First-principles data

wurtzite GaN (space group P63mc), Mg on Ga's site next to Si on Ga's site, charge 0; r²SCAN (remark: such values missed their lab check, which had only other elements); Ga 2p BE(defective) − BE(pristine), initial state only, 2-atom mean for the lower-valued of 2 kinds of site at 2.7 Å from the defect centre: 0.04 eV; average initial-state Ga 2p core-level shift (CLS, binding-energy scale) from pristine bulk for 2 atoms in the shell 2.7 Å from the defect center, higher in value of the shell's 2 environments: 0.10 eV; initial-state shift in Ga 2p core-electron binding energy (ΔCEBE) from its perfect-crystal value, for a single atom 3.6 Å from the defect center: -0.19 eV; Ga 2p ΔBE (initial state, defective minus perfect crystal, 2-atom average at 4.2 Å from the defect center): 0.24 eV
pristine (111) facet of Rh, ordered monolayer of the sulfonic acid C8H18O3S (R-SO3H → RSO3* + ½ H2, R = octyl); optB88-vdW on rev-vdW-DF2 geometries (remark: not checked against measurements; a small difference, which magnifies errors); reaction energy per additional molecule as coverage goes from 3.22 to 4.02 nm⁻² (negative if favourable): -2.5 eV; reaction energy per additional molecule as coverage goes from 4.02 to 4.60 nm⁻² (negative if favourable): -2.6 eV
V_O near the Al₂O₃/Si(001) interface, 2.8 Å into the amorphous Al2O3 from interface 1, the upper (001) face of Si against Al2O3, total charge 0, reaction: the O vacancy + H2 → 2 H on its cations; HSE06 + transition-state theory with a kT/h prefactor (remark: one path at one site in one model; not checked against measurements); base-10 logarithm of the zero-point-corrected forward rate in s⁻¹ at 125 °C: 3.5; base-10 logarithm of the zero-point-corrected forward rate in s⁻¹ at 400 °C: 7.6; zero-point-corrected log10 of the reverse reaction rate in s⁻¹ at 125 °C: -9.9; zero-point-corrected log10 of the reverse reaction rate in s⁻¹ at 400 °C: -0.3
gas-phase proton-transfer reaction SiCl(CH₃)₃ + CH₃CH₂OH → SiCl(CH₃)₂(OCH₂CH₃) + CH₄; ωB97X-D3(BJ); Si–C interatomic distance for the bond that reacts in the first reactant: 1.86 Å; Mayer's bond order for the reacting silicon-carbon bond in the first-listed reactant: 1.15; q_Hirshfeld(Si) in the first reactant: 0.39 e; H–O bond length (reacting bond, second reactant): 0.96 Å; MBO(H–O) for the reacting bond in the second reactant: 0.98
gas-phase ion-pair formation e⁻ + HfCl2(NMe2)2 → HfCl2(NMe2)⁻ + NMe2⁺ (rearranged) + e⁻; PBE0-D3(BJ)//ωB97X-D3(BJ) (remark: not checked against measurements); thermochemical threshold at 0 K: 9.18 eV
uncovered Re(0001) surface, reaction NH3 → NH2* + H* (dissociative adsorption), 1.05 nm² slab cell; rev-vdW-DF2//r2SCAN+rVV10 (remark: r2SCAN+rVV10 missed its lab check on barriers); barrier height referenced to the adsorbed state: 1.16 eV; apparent barrier referenced to separated reactants: 0.06 eV; reverse activation energy: 1.44 eV
6-cation-layer unsupported (101) slab of anatase TiO₂ (space group I41/amd), 2 × 1 lateral supercell, no passivation, Mg_Ti ×1 and V_O ×1 per 39 Å² cell, dopants in the outermost cation plane; r2SCAN+rVV10 (remark: this method missed its lab check); segregation energy from the film center, negative if favorable: -0.872 eV per Mg
the aqueous conversion of [Fe(C10H12N2O8)(OH)]²⁻ (distorted pentagonal bipyramidal, sextet, ligand bound by 2 amine N and 4 carboxyl O) to [Fe(C10H12N2O8)(OH)]²⁻ (octahedral, sextet, ligand bound by 2 amine N and 3 carboxyl O), ligand, in any protonation state: ethylenediaminetetraacetate; PBE0-D3(BJ)/SMD//B3LYP-D4 with no outer waters (remark: not checked against measurements); standard Gibbs energy difference (products − reactants) at 25 °C: -10.7 kJ mol⁻¹
reaction CoCp2* → Co(Cp)* + (Cp)* on Co/Si-terminated CoSi(100) precovered with 6.4 Cl per nm², simulation cell of 1.56 nm² in the surface plane; harmonic transition-state theory on rev-vdW-DF2 (remark: this method missed its lab check on clean surfaces' barriers; includes a transfer of charge that depends on the cell, and is probably overstated; DFT didn't follow the whole path; may be too fast, as any rise to the separated fragments isn't counted); log10(kf/s⁻¹) at 200 °C: -11.6; log10(kf/s⁻¹) at 300 °C: -7.3; log10(kf/s⁻¹) at 400 °C: -4.3
α-cristobalite SiO2(101) with 4.9 single silanols per nm², band of the bend of OH bonded to B (mixed with the B-O stretch of OH bonded to B; the 2nd highest in wavenumber of 3 such; one mode per cell) at the reacting site before the step B-O-H* + Hf(NMe2)4 → B-O-Hf(NMe2)3* + HNMe2 (earlier: BCl3 binds at O-H and loses Cl as HCl, then H2O replaces the grafted group's Cl with OH, releasing HCl (twice)), 1.6 nm² cell; PBEsol (remark: not checked against measurements); surface-normal component of the infrared intensity per cell: 9.9 km/mol
hydroxylated m-HfO₂(001) slab with 7.6 bridge-bonded OH per nm² of surface, N atom (in C7H11HfN; bonded to 2 C and Hf, and to Hf of the surface) of the adsorbed product of the step O-H* + O-Hf(C5H5)(NMe2)2* → (O)2Hf(C5H5)(NMe2)* + HNMe2 (earlier: HfCp(NMe2)3 binds at O-H and loses NMe2 as HNMe2), surface concentration Γ = 0.95 nm⁻²; HSE06 ΔSCF on r2SCAN+rVV10 geometries (remark: not checked against measurements; the product may have lower forms); nitrogen 1s core-electron binding-energy shift relative to N bonded to 2 C and Hf in gaseous HfCp(NMe2)3, averaged over 3 such atoms: 0.22 eV
HZO (space group Pc, No. 7), silicon substitutional on hafnium complexed with a carbon substitutional on oxygen (Si_Hf–C_O), polar orthorhombic phase, Hf and Zr in alternate (001) planes, charge +1, spin 1/2, on the O site with 2 Hf and 1 Zr at a mean 2.11 Å, about C1 symmetry, nucleus: Zr with 7 O at 2.02 to 2.87 Å and 1 C at 2.45 Å, 2.45 Å from the atom with the most spin; DD-PBE0 on HSE06 geometries (remark: the isotropic part lacks core polarization); ⁹¹Zr dipolar hyperfine term T (A∥ = a_iso + 2T): 0.74 MHz
a-HfO₂/ML-WSe₂, O atom (bonded to 3 Hf at 2.07 to 2.19 Å; 4.1 Å from the defect's centre; 3.0 Å into the amorphous HfO2 from the interface) at an O vacancy (charge +2; 1.5 Å into the amorphous HfO2 from the interface) in a stack; HSE06 on HSE06+D3(BJ) geometries (remark: one small model of the interface; includes a wider rearrangement of the stack); O IAO charge (ground state): -0.81 e
cobalt substituting for copper at the coincidence interface between Al-terminated θ-CuAl₂(001) and Ta-terminated WC-type TaN(0001), Γ = 1/1.08 atoms/nm², 3:15 interface supercell, twisted by 15°, TaN lattice strained 0.1% and -3.7%; RPBE (remark: not checked against measurements; an idealized interface, with no sites tried inside the TaN); E_seg at the most stable segregation site, relative to a substitutional site in bulk CuAl₂ (negative if bound): -0.36 eV
C (space group Fd-3m), Co on C's site, charge +1; r2SCAN + T-matrix (remark: not checked against measurements); lowest frequency of resonant phonon scattering, identified from phase shifts, sharp or broad: 8.1 THz
an O vacancy with added N near the interface of amorphous HfO2 on amorphous SiO2, 1.2 Å into the amorphous HfO2 from interface 1; HSE06 (remark: one site in one model; a metastable level; a nearby site is lower; a lower state of another sort isn't counted; includes a wider rearrangement of the stack; an unsure charge correction; this method missed its lab check); thermodynamic charge-state transition energy (+4/+3) measured from the valence band top of amorphous HfO₂: 1.71 eV